Calculated properties

compound & space group & theory & result \\
\hline
hexagonal Rb$_{2}$K$_{3}$AuP$_{2}$ (rubidium potassium gold phosphide) & #194 & r2SCAN+rVV10 & electron occupation of the 3p subshell per phosphorus atom 4.6; centroid of the occupied P 3p PDOS (E$_{VBM}$ = 0) -1.19 eV \\
cubic Zr$_{3}$In intermetallic & #221 & r2SCAN & electron occupation of the 4d subshell per zirconium atom 3.1; occupied Zr 4d band centre relative to E$_{F}$ -1.41 eV; electron occupation of the 5s subshell per indium atom 1.1; occupied In 5s band centre relative to E$_{F}$ -6.29 eV; electron occupation of the 5p subshell per indium atom 2.5; occupied In 5p band centre relative to E$_{F}$ -2.32 eV \\
tetragonal ThPt$_{2}$Si$_{2}$ (thorium platinum silicide) & #129 & r2SCAN & electron occupation of the 3p subshell per silicon atom 2.8; occupied Si 3p band centre relative to E$_{F}$ -4.18 eV \\
hexagonal BaMg$_{3}$Zn intermetallic & #194 & r2SCAN & electron occupation of the 5p subshell per barium atom 6.0; occupied Ba 5p band centre relative to E$_{F}$ -13.77 eV; electron occupation of the 3d subshell per zinc atom 10; occupied Zn 3d band centre relative to E$_{F}$ -7.44 eV \\
YMgInAl & Pmmm & r2SCAN & electron occupation of the 3p subshell per aluminum atom 2.4; occupied Al 3p band centre relative to E$_{F}$ -2.34 eV \\
monoclinic Cs$_{3}$LaPu$_{2}$Te$_{6}$ (cesium lanthanum plutonium telluride) & #12 & r2SCAN+rVV10 & electron occupation of the 5p subshell per cesium atom 6.0; centroid of the occupied Cs 5p PDOS (E$_{VBM}$ = 0) -8.71 eV; electron occupation of the 5d subshell per lanthanum atom 1.8; electron occupation of the 4f subshell per lanthanum atom 0.2; centroid of the occupied La 4f PDOS (E$_{VBM}$ = 0) -1.07 eV; electron occupation of the 6d subshell per plutonium atom 2.0 \\
rhombohedral RhPt$_{8}$Ga$_{6}$ intermetallic & #148 & r2SCAN & electron occupation of the 4p subshell per gallium atom 2.2; occupied Ga 4p band centre relative to E$_{F}$ -4.92 eV \\
C14H12CdO8S & P2/c & r2SCAN+rVV10 & electron occupation of the 4d subshell per cadmium atom 10; centroid of the occupied Cd 4d PDOS (E$_{VBM}$ = 0) -6.09 eV; electron occupation of the 1s subshell per hydrogen atom 0.6; centroid of the occupied H 1s PDOS (E$_{VBM}$ = 0) -5.47 eV; electron occupation of the 2p subshell per carbon atom 2.7; centroid of the occupied C 2p PDOS (E$_{VBM}$ = 0) -4.12 eV \\
La2ScZn3 & P63/mmc & r2SCAN & electron occupation of the 3d subshell per zinc atom 9.9; occupied Zn 3d band centre relative to E$_{F}$ -7.04 eV \\
C14H13O5P & P-1 & r2SCAN+rVV10 & electron occupation of the 2p subshell per oxygen atom 4.8; centroid of the occupied O 2p PDOS (E$_{VBM}$ = 0) -4.36 eV \\
monoclinic HfF$_{4}$ (hafnium fluoride) & #14 & r2SCAN & electron occupation of the 5d subshell per hafnium atom 1.4; centroid of the occupied Hf 5d PDOS (E$_{VBM}$ = 0) -3.18 eV; electron occupation of the 2p subshell per fluorine atom 5.5; centroid of the occupied F 2p PDOS (E$_{VBM}$ = 0) -1.81 eV \\
tetragonal Sc$_{3}$Ga$_{2}$Al intermetallic & #123 & r2SCAN & electron occupation of the 3p subshell per aluminum atom 2.3; occupied Al 3p band centre relative to E$_{F}$ -2.81 eV \\
orthorhombic Sr$_{3}$Y$_{2}$BiCu$_{3}$FeO$_{12}$ & #38 & r2SCAN+U & electron occupation of the 3d subshell per copper atom 9.2; centroid of the occupied Cu 3d PDOS (E$_{VBM}$ = 0) -3.83 eV; electron occupation of the 3d subshell per iron atom 5.7; centroid of the occupied Fe 3d PDOS (E$_{VBM}$ = 0) -5.84 eV; electron occupation of the 2p subshell per oxygen atom 5.1; centroid of the occupied O 2p PDOS (E$_{VBM}$ = 0) -2.85 eV \\
Br4 Cd1 I1 In1 & #12 & r2SCAN+rVV10 & electron occupation of the 4d subshell per cadmium atom 10; centroid of the occupied Cd 4d PDOS (E$_{VBM}$ = 0) -7.81 eV; electron occupation of the 5s subshell per indium atom 0.9; centroid of the occupied In 5s PDOS (E$_{VBM}$ = 0) -6.01 eV; electron occupation of the 5p subshell per indium atom 1.4; electron occupation of the 5p subshell per iodine atom 5.5 \\
CsRbAu4P2 & I-4m2 & r2SCAN+rVV10 & electron occupation of the 5p subshell per cesium atom 6.0; centroid of the occupied Cs 5p PDOS (E$_{VBM}$ = 0) -9.27 eV; electron occupation of the 4p subshell per rubidium atom 6.0; centroid of the occupied Rb 4p PDOS (E$_{VBM}$ = 0) -12.09 eV; electron occupation of the 5d subshell per gold atom 9.7; centroid of the occupied Au 5d PDOS (E$_{VBM}$ = 0) -4.02 eV \\
orthorhombic YNb$_{6}$Sn$_{6}$ intermetallic & #71 & r2SCAN & electron occupation of the 5p subshell per tin atom 2.7; occupied Sn 5p band centre relative to E$_{F}$ -2.76 eV \\